First-principles data

AlIn3P4 [P-43m], neutral P-on-In antisite, 32-atom cell, from the pure elements / PBE / defect formation enthalpy ΔH_f 2.26 eV
ordered Si0.5Ge0.25Sn0.25 [R3m], neutral Ge self-interstitial, 52-atom cell, μ_i = μ_i(pure element) / PET-OMat-S (machine-learned potential) / defect formation enthalpy ΔH_f 2.48 eV
InAlN2 [P3m1], neutral In vacancy (site 1 of 3), 36-atom cell, from the pure elements / PET-OMat-S (machine-learned potential) / defect formation enthalpy ΔH_f 5.75 eV
PdTiGe [P31m], neutral Ti vacancy, 27-atom cell, μ_i = μ_i(pure element) / PBE / defect formation enthalpy ΔH_f 2.21 eV
Sn2Pt2S7Se [P3m1], neutral S interstitial, 36-atom cell, from the pure elements / PET-OMat-S+D3(BJ) (machine-learned potential) / defect formation enthalpy ΔH_f 1.02 eV
δ-molybdenum mononitride [P63mc], neutral Mo vacancy (site 1 of 2), nitrogen-rich, 32 atoms/cell / PBEsol / defect formation enthalpy ΔH_f 0.21 eV
AlBaGe [P-6m2], neutral Al vacancy, 24-atom cell, μ_i = μ_i(pure element) / PBE / defect formation enthalpy ΔH_f 0.95 eV
Mo2WNbS8 [Pmm2], neutral Mo vacancy (site 1 of 2), 24-atom cell, μ_i = μ_i(pure element) / MACE-MPA-0 (machine-learned potential) (remark: doubtful: it includes the strain energy of another functional's geometry) / defect formation enthalpy ΔH_f 4.89 eV